First-principles data

Q: What does DFT-PBE give for V2LuYO8 (I-4m2)?
A: The compression modulus is 132 GPa.